Calculated properties

At the PBE level, hexagonal WC2 [P6422] shows a formation energy of 1.20 eV/atom. At the PBE level, orthorhombic Sr2HfZrO6 [Pmna] (remark: doubtful: it includes the strain energy of another functional's geometry) shows a formation energy of -3.36 eV/atom. At the PBE+U level, monoclinic CrMnV2O8 [C2/m] shows a formation energy of -2.25 eV/atom. At the MACE-MPA-0 (machine-learned potential) level, tetragonal La2ScLuO6 [P4/mmm] shows a formation energy of -3.43 eV/atom. According to BLYP, orthorhombic TaNbN2 [Imm2] (remark: doubtful: it includes the strain energy of another functional's geometry) has a formation energy of -1.00 eV/atom. At the LDA level, monoclinic Y2ScInN4 [C2/m] shows a formation energy of -1.65 eV/atom. According to PBEsol, orthorhombic CsGeBrI2 [Pmm2] has a formation energy of -1.12 eV/atom. At the r2SCAN level, orthorhombic MnSnBi [Fmmm] (remark: doubtful: it includes the strain energy of another functional's geometry) shows a formation energy of 0.08 eV/atom. At the PBE level, Ba2SrZr3O9 [P4/mmm] shows a formation energy of -3.29 eV/atom. At the PET-OMAD-S (machine-learned potential) level, GaSc2BN4 [P3m1] shows a formation energy of -0.95 eV/atom. According to PBE, monoclinic Lu2Mn12P7 [Pm] has a formation energy of -0.72 eV/atom. At the PBE+D3(BJ) level, monoclinic In4O3 [P21/m] shows a formation energy of -1.02 eV/atom. According to PBE, tetragonal NdFeSn4 [I4/mcm] has a formation energy of -0.21 eV/atom. At the PBE+U level, Gd2CuGa3 [P63/mmc] shows a formation energy of -0.47 eV/atom. At the PBE level, trigonal Li2FeP2S6 [P312] (remark: doubtful: it includes the strain energy of another functional's geometry) shows a formation energy of -0.57 eV/atom. At the PBEsol level, orthorhombic LuGaPAs [Pmm2] shows a formation energy of -0.51 eV/atom.